DFT results

compound & symmetry & system & method & remark & formation energy [eV] \\
\hline
tetragonal hafnium zirconate (HfZrO$_{4}$) & I4$_{1}$/amd, no. 141 & neutral Zr vacancy (V$_{\mathrm{Zr}}$), 24-atom simulation cell, with respect to the elemental phases & PET-OMat-S (machine-learned potential) & - & 15.56 \\
cubic ZnGaBi & F-43m, no. 216 & neutral Ga vacancy (V$_{\mathrm{Ga}}$), 24-atom simulation cell, with respect to the elemental phases & WC & doubtful & 0.21 \\
monoclinic ScSbSeTe$_{2}$ & C2/m, no. 12 & neutral Se vacancy (V$_{\mathrm{Se}}$) (next to 6 Sc), 30-atom simulation cell, with respect to the elemental phases & r²SCAN & doubtful: it includes the strain energy of another functional's geometry & 4.42 \\
La4Ir3Cu & Pmm2 & neutral Ir vacancy (site 3 of 3), 32-atom cell, from the pure elements & r2SCAN+D3(BJ)-ATM & doubtful: it includes the strain energy of another functional's geometry & 1.53 \\